Calculated properties

Formula & Case & Functional & Remark & Result \\
\hline
isolated neutral Tc–Ru atom pair & lowest electronic state found, positive if the Ru end is positive & scalar-relativistic r2SCAN & - & μ(R = 1.3 Å) -0.45 D; μ(R = 1.4 Å) -0.55 D; μ(R = 1.5 Å) -0.49 D; μ(R = 1.6 Å) -0.42 D; μ(R = 1.8 Å) -0.32 D; μ(R = 2 Å) -0.04 D \\
Sr-doped wurtzite ZnO with Sr on 8.33% of cation sites & stress-free, one quasi-random Zn44Sr4O48 cell & DFT-PBEsol & not checked against measurements & static dielectric constant in the c-plane, strain-clamped 9.91; static relative permittivity ε_r along c at constant strain 10.92 \\
bare Ir(111) surface & etch step O3(g) → O (on 1 Ir) + O2 (on 2 Ir) (O3 breaking its O-O bond), 1.02 nm² cell & RPBE//r2SCAN+rVV10 & not checked against measurements & ΔE_ads before reaction (negative if bound) -1.50 eV \\
Si-I & (C(Si)–Pt(Si)) defect complex, charge -1, spin 1/2, about Cs symmetry & r2SCAN on HSE06 geometries & - & total spin population on the C atoms 0.02 electrons; total spin population on the Pt atoms 0.22 electrons; total spin population on the Si atoms 0.76 electrons \\
β-Si3N4 & As(Si) defect, charge 0, spin 1/2, about Cs symmetry, nucleus: N with 2 Si at 1.75 Å and 1 As at 1.85 Å, 1.85 Å from the atom with the most spin & PBEsol on HSE06 geometries & this charge is never the stable one & ¹⁴N Fermi contact hyperfine constant 11.3 MHz; ¹⁴N anisotropic hyperfine constant b (A∥ = a + 2b) 1.80 MHz; ¹⁴N nuclear quadrupole coupling constant -3.10 MHz; Voronoi spin population of the atom 0.036 electrons \\
P42/nmc tetragonal HfO2, Sc on 6.25% of cation sites, compensating O vacancies on 1.56% of O sites & clamped to the polar phase's (001) plane at -3% biaxial strain, in its own lowest orientation, one quasi-random Hf30Sc2O63 cell & r2SCAN+rVV10 & this method missed its lab check & ⟨ε^S⟩, static relative permittivity 44.7; through-thickness static dielectric constant κ at constant strain, for a film with its fourfold axis along the normal 17.5; minimum principal static dielectric constant (clamped, constant strain) 17.5; middle eigenvalue of the static dielectric tensor at fixed strain 51.9; maximum principal static dielectric constant, strain-clamped 64.8 \\
pristine Rh(111) & C atom (bonded to F, and to 3 Rh of the surface) of intact adsorbed CF, coverage 1.01 per nm² & r2SCAN+rVV10 & - & bonded C–F distance 1.32 angstrom; distance from C to the nearest surface Rh atom 1.96 angstrom; longest C–Rh(surf) bond length 1.97 angstrom; height h above the top non-H atom of the adsorbate-free slab 1.2 angstrom \\
bare Ru(0001) surface & tetrakis(tert-butoxo)hafnium adsorbed on a full inhibitor layer of trimethoxy(propyl)silane (bound by Si(nPr)(OMe)3 → SiC6H15O3* + ½ H2; 1.9 per nm²), less one molecule per cell,, 1.57 nm² cell & optB88-vdW//r2SCAN+rVV10 & not checked against measurements & energy change on adsorption of the intact molecule (negative if bound) -1.53 eV \\
gaseous SiHCl2I & name: dichloroiodosilane & ωB97X-D3(BJ) & - & distance between the silicon and hydrogen atoms 1.467 angstrom; Si–Cl distance (center to ligand) 2.031 angstrom; distance between the silicon and iodine atoms 2.395 angstrom; ∠Cl–Si–Cl 109 degrees; bond angle ∠(Cl–Si–H) 109 degrees; bond angle ∠(Cl–Si–I) 110 degrees \\
amorphous ternary oxide containing indium and gallium in a mole ratio of 3 to 1 & O atom (bonded to 3 In; 3.47 Å from the defect) at an O vacancy (charge +2; the missing O was bonded to 2 In and 1 Ga; nearest metals In at 2.5 Å, In at 2.6 Å, Ga at 2.9 Å, Ga at 3.1 Å and In at 3.5 Å) & HSE06 on r2SCAN geometries & such values missed their lab check; a learned potential made the glass & NQCC C_Q for ¹⁷O 5.97 MHz \\
thermal ALD of Al3Ta on Al-terminated Al3Ta(110) from Ta(N(CH3)2)5, then Al(CH3CH(CH2)CH3)3 & doses: 10 Pa for 2 s then 100 Pa for 10 s, with 5 s purges & a mean-field microkinetic model on rev-vdW-DF2 (worse than guessing on published processes) & this model missed its lab check; the model has no sink for the precursor's carbon, so any that stays limits growth; saturation is unsure, as dense layers rebuild the surface; the cycles deposit an excess of the co-reactant's metal, with solid AlN favoured; the co-reactant alone keeps depositing its own metal & net GPC (Al, 100 °C) 30 atoms/nm²; net GPC (Ta, 100 °C) 0.00 atoms/nm² \\
polar orthorhombic (Pca21) Hf0.5Zr0.5O2 with La on 3.12% of the cation sites, Y on 3.12% of the cation sites and compensating vacancies on 1.56% of the O sites & stress-free, one quasi-random Hf15Zr15LaYO63 cell, uniform polarization reversal with oxygen crossing the cation planes, through Pbcm & DFT (r2SCAN) & the same calculation in r2SCAN+rVV10 missed its lab check; real films switch at far lower fields & homogeneous-switching coercive field from the path's steepest slope, forward 17.1 MV/cm; backward intrinsic coercive field (maximum-slope estimate from the switching path) 17.2 MV/cm \\